First-principles data

Calculations on a sheet of WMoS4 (+1.5% uniaxial strain in its plane, at right angles to a shortest lattice vector) with GGA-PBE yield a work function of 5.8 eV.

With GGA-PBE, we obtain for lacunar spinel Mo4GaSe8 (-0.8% biaxial strain in the (001) plane) (remark: doubtful: the smearing may have much effect on the result) a spin polarisation near the Fermi level of -29.21 % and a largest spin moment on one atom of 0.233 μB.

With GGA-PBE, we obtain for cubic hafnia (space group Fm-3m) a density of 10.64 g/cm³, a mean distance to the nearest neighbour of 2.202 Å, a lattice constant a of 5.084 Å and a mean distance from the Hf site to its 8 nearest neighbours of 2.202 Å. In experiments on HfO2 (Fm-3m), the density is 10.3 g/cm³ (fluorite, high-temperature phase) and a = 5.12 Å (fluorite).

Calculations on Sn3SiO8 (space group Immm) with GGA-PBE yield a calculated band gap of 1.1 eV.

Calculations on cuprostibite (dicopper antimonide) (+0.75% biaxial strain in the (001) plane) with r²SCAN yield a density of states within about 0.2 eV of the Fermi level of 0.278 states/eV per atom, an energy relative to the unstrained cell of 0.794 meV/atom and a mean in-plane stress, positive in tension of 1.044 GPa.

Calculations on NbGeO4 (space group Pc) (on the lattice of NbZrO4) with GGA-PBEsol yield a calculated band gap of 0.0 eV.

With PET-OMAD-S (machine-learned potential), we obtain for HfTiVN3 (space group P3m1) an elastic constant C44 of 186.3 GPa, a Poisson's ratio (Hill average) of 0.272, a longitudinal speed of sound in a polycrystal of 7.028 km/s, a transverse speed of sound in a polycrystal of 3.933 km/s and an elastic Debye temperature of 610.2 K.

Calculations on TaSbO5 (space group Cmmm) (at 10 GPa) with GGA-PBE yield a longest distance from Ta to its first shell of neighbours of 1.905 Å and a change in volume of -7.658 %.

With WC+SOC, we obtain for B2 IrAl (space group Pm-3m) a calculated band gap of 0.0 eV.

With GGA-PBEsol, we obtain for potassium thioantimonite (space group R3c) a mean electron mass of 1.09 electron masses.

Calculations on Sc3AlGaN5 (space group Imm2) (+2.25% biaxial strain in the (010) plane) with GGA-PBE (remark: doubtful) yield a mean electronic relative permittivity of 9.166 and a long-wavelength refractive index (mean over directions) of 3.028.

Calculations on B2 MgAg (space group Pm-3m) with PET-MAD-S 1.6 (machine-learned potential) yield a longitudinal speed of sound in a polycrystal of 4.117 km/s, a transverse speed of sound in a polycrystal of 2.168 km/s and an elastic Debye temperature of 275.6 K.

Calculations on Zn2SSe (space group P3m1) (-1.2% biaxial strain in the (0001) plane) with DFT-LDA yield a calculated smallest direct gap of 1.308 eV.

Calculations on magnesium metatitanate (space group P4mm) with SCAN yield a calculated smallest direct gap of 3.708 eV. In experiments on MgTiO3 (R-3), the band gap is 3.7 eV (298 K).

With PET-OMAD-S (machine-learned potential), we obtain for Sn4S5Se3 (space group R3m) a shear modulus (Hill average) of 25.87 GPa, a Young's modulus (Hill average) of 63.29 GPa, an elastic constant C11 of 79.99 GPa, an elastic constant C12 of 22.53 GPa, an elastic constant C13 of 15.39 GPa and an elastic constant C33 of 76.92 GPa.

Calculations on Sc2GaN3 (space group P-3m1) with HSEsol yield a calculated band gap of 1.9 eV.

With DFT-LDA, we obtain for NaZnCO3F (space group P-6m2) (at 4 GPa) a mean electron mass of 0.43 electron masses.

With GW (G0W0@LDA), we obtain for WMoS3Te (space group P3m1) (-1.5% biaxial strain in the (0001) plane) a calculated smallest direct gap of 1.376 eV.

Calculations on MnFeCo (space group I4mm) (+2.25% shear strain between [100] and [001]) with GGA-PBE (remark: doubtful) yield a net moment of 0.5 μB per atom.

Calculations on BaSrZrTiO6 (space group Pmmm) with GGA-PBE yield a longest distance from Ti to its first shell of neighbours of 2.060 Å.

Calculations on In4Al2P3Sb3 (space group Cm) (+3% biaxial strain in the (001) plane, other dimensions held) with GGA-PBEsol yield an energy relative to the unstrained cell of 19.51 meV/atom and a mean in-plane stress, positive in tension of 3.520 GPa.

With GGA-PBE, we obtain for Nb2NPO (space group P2/m) a volume of 18 Å³ per atom.

With r²SCAN, we obtain for Te2Nb2O9 (space group Fdd2) (remark: doubtful: it includes the strain energy of another functional's geometry) an energy of formation of -1.9 eV per atom.

Calculations on Rb2PtH4 (space group I4/mmm) with optB88-vdW yield a volume of 21 Å³ per atom.